Calculated properties

## LiFePtO4 (space group Imma)
r²SCAN+U results
main component V_zz of the EFG tensor at Li: -0.067 ×10²¹ V/m²
EFG asymmetry (Li): 0.31
magnitude of C_Q(Li): 0.065 MHz
highest NQR transition frequency for Li: 0.033 MHz
main component V_zz of the EFG tensor at Fe: 4.67 ×10²¹ V/m²
EFG asymmetry (Fe): 0.43

## HfOsGe (space group P-62m)
r²SCAN results
interband part of Im ε(ω) at a photon energy of 3 eV: 20
interband part of Im ε(ω) at a photon energy of 5 eV: 11

## SrGa2Sb2O7 (space group R32)
r²SCAN results
Ga 4s orbital occupancy per atom: 0.5
barycentre of the filled part of the Ga 4s band referenced to the valence band edge E_v: -5.78 eV
Ga 4p orbital occupancy per atom: 0.8
barycentre of the filled part of the Ga 4p band referenced to the valence band edge E_v: -3.51 eV
Sb 5s orbital occupancy per atom: 1.4
barycentre of the filled part of the Sb 5s band referenced to the valence band edge E_v: -5.78 eV

## Sr2NiRhO6 (space group I4/m)
r²SCAN+U results
electron band mass: 5.30 m₀

## Sr4IrAu (space group P4/mmm)
r²SCAN results
unscreened free-electron (Drude) plasma energy: 1.61 eV
minimum Drude plasma frequency over polarization directions: 1.53 eV
lowest volume plasmon energy E_p: 9.67 eV
plasmonic quality factor −ε_1/ε_2 at 633 nm: 0.63
solar absorptivity of the opaque material: 44 %
light transmittance τ_v of a 10 nm layer: 41 %

## Cu6TaO8 (space group I422)
r²SCAN results
d ln μ/d ln V of the magnetic moment μ: 1.80
B: 128 GPa

## LiDyO2 (space group P2_1/c)
r²SCAN results
Dy 5d orbital occupancy per atom: 1.3
barycentre of the filled part of the Dy 5d band referenced to the valence band edge E_v: -2.02 eV
O 2p orbital occupancy per atom: 5.0
barycentre of the filled part of the O 2p band referenced to the valence band edge E_v: -1.42 eV

## FeNi4Al5 (space group P4/mmm)
r²SCAN results
Fermi-level DOS projected onto Fe 3d orbitals (per eV per Fe atom): 0.80
Fermi-level DOS projected onto Ni 3d orbitals (per eV per Ni atom): 0.43
Fermi-level DOS projected onto Al 3p orbitals (per eV per Al atom): 0.20

## BaSrCa2Au (space group P4/mmm)
r²SCAN results
maximum ρλ over the transport axes: 29.0 ×10⁻¹⁶ Ω m²
spin polarization of the current: 6 %

## Ba2(CN2)F2 (space group P-3m1)
GW (G₀W₀@r²SCAN) results
calculated band gap: 5.89 eV

## CaIn8Bi6 (space group R-3)
r²SCAN+rVV10 results
nearest-neighbour In–Bi distance: 3.07 Å
nearest-neighbour Ca–Bi distance: 3.39 Å

## Mo3N2Cl11 (space group Pca2_1)
r²SCAN+U+rVV10 results
electron effective mass for density of states calculations: 6.2 m₀
effective density of states at the conduction band edge at 300 K: 3.8e+20 per cm³
CB1–CB2 separation within the CBM spin channel: 0.00 eV
energy separation to the opposite-spin conduction band minimum: 0.55 eV
m_dh*: 12 m₀
VB effective density of states at 300 K: 1.1e+21 per cm³

## SrAu2F12 (space group P-4m2)
r²SCAN+rVV10 results
electron band mass: 1.90 m₀

## Ba2ZrTaS6 (space group P2_1/c)
r²SCAN results
Fermi-level DOS projected onto Ba 5d orbitals (per eV per Ba atom): 0.044
Fermi-level DOS projected onto Zr 4d orbitals (per eV per Zr atom): 0.62
Fermi-level DOS projected onto Ta 5d orbitals (per eV per Ta atom): 1.03
Fermi-level DOS projected onto S 3p orbitals (per eV per S atom): 0.059

## Cu7Zn4Ga (space group P-1)
r²SCAN results
Ga 4p orbital occupancy per atom: 3.1
centre of gravity of the occupied Ga 4p states with respect to the Fermi energy: -4.11 eV

## Sr2Au6Zn3 (space group R-3c)
r²SCAN results
magnitude of C_Q(Zn): 11.6 MHz
highest NQR transition frequency for Zn: 3.12 MHz

## Mg2In5 (space group C2/c)
r²SCAN results
interband part of Im ε(ω) at a photon energy of 3 eV: 3.6
interband part of Im ε(ω) at a photon energy of 5 eV: 0.81

## LuTl3 (space group Pm-3m)
r²SCAN results
Fermi-level DOS projected onto Lu 5d orbitals (per eV per Lu atom): 0.72
Fermi-level DOS projected onto Lu 4f orbitals (per eV per Lu atom): 0.001
Fermi-level DOS projected onto Tl 6s orbitals (per eV per Tl atom): 0.074
Fermi-level DOS projected onto Tl 6p orbitals (per eV per Tl atom): 0.30

## C14H17ClO3S (space group P2_1)
r²SCAN+rVV10 results
S 3p orbital occupancy per atom: 4.0
barycentre of the filled part of the S 3p band referenced to the valence band edge E_v: -1.99 eV
Cl 3p orbital occupancy per atom: 5.2
barycentre of the filled part of the Cl 3p band referenced to the valence band edge E_v: -2.54 eV

## sodium plumbite (space group Pbcn)
r²SCAN results
average QTAIM charge of Na: 0.86 e
average QTAIM charge of Pb: 0.99 e
average QTAIM charge of O: -1.35 e

## Hf4AlC2 (space group Cmcm)
r²SCAN results
elastic constant C11: 328 GPa
elastic constant C12: 110 GPa
elastic constant C13: 90.1 GPa
elastic constant C22: 279 GPa
elastic constant C23: 109 GPa
elastic constant C33: 288 GPa

## Ti6Zn2CN (space group Fm-3m)
r²SCAN results
real part of the dielectric function at 633 nm: 3.9
imaginary dielectric function ε_2(633 nm): 26

## Ag4In5 (space group C2/m)
r²SCAN results
E_form: 0.01 eV/atom

## CoPtNpO6 (space group P-31c)
r²SCAN+U results
calculated band gap: 1.62 eV